Formula	Case	Theory	Remark	Layer-projected DOS at the Fermi energy, cation layer 1 [per eV per cation]	Layer-projected DOS at the Fermi energy, cation layer 2 [per eV per cation]	Layer-projected DOS at the Fermi energy, cation layer 3 [per eV per cation]	Layer-projected DOS at the Fermi energy, cation layer 4 [per eV per cation]	Layer-projected DOS at the Fermi energy, cation layer 5 [per eV per cation]	Layer-projected DOS at the Fermi energy, cation layer 6 [per eV per cation]
shorted metal-ferroelectric-metal structure of Pca2_1 Hf0.5Zr0.5O2(111) with Ru(0001) as top and bottom electrodes	6 cation planes thick, ordered alloy, hcp Ru strained to fit the film, abrupt single-domain model, polarization counted from cubic fluorite, with Sr in place of all the outermost cations and 1 O removed for each outermost cation at its top interface, polarized toward the top interface, planes counted from the interface that the polarization points away from	r2SCAN+rVV10	not checked against measurements	0.094	0.0055	0.00026	0.00010	0.0024	0.051